Simulation summary

AlWO4 (C2/m), temperature: 300
functional: r²SCAN
phonon thermal conductivity κ$_{ph}$ in the direction where it is highest, from the Boltzmann equation with r2SCAN at room temperature: 47.13 W/mK
isotopically pure average lattice thermal conductivity at room temperature (r2SCAN, BTE): 34.22 W/mK
four-phonon scattering rate of heat-carrying phonons normalized to their total rate at room temperature (Boltzmann equation, r2SCAN functional): 2.5 %
r2SCAN BTE mean free path Λ$_{50}$ at 50% thermal conductivity accumulation at room temperature: 75.4 nm
r2SCAN phonon thermal conductivity in the a direction at room temperature from Boltzmann transport theory: 26.18 W/mK
κ$_L$ along b at room temperature (r2SCAN, phonon BTE): 47.13 W/mK

NiAs-type magnesium telluride, (11$\bar{2}$0) surface plane
functional: r2SCAN+rVV10
E$_{surf}$: 0.58 J m-2

Ga$_2$Rh$_3$Zn (P4/mmm, no. 123)
functional: r²SCAN
magnetic moment per atom: 0.00 μB per atom

pre-perovskite lead titanium oxide (I4/m, no. 87)
functional: r2SCANh
ε$_∞$: 5.02
lowest optical phonon frequency ω$_{opt}$(Γ): 23 1/cm
maximum zone-center phonon frequency with LO-TO splitting: 857 1/cm
experimental value: PbTiO3 (P4mm): electronic permittivity 6.25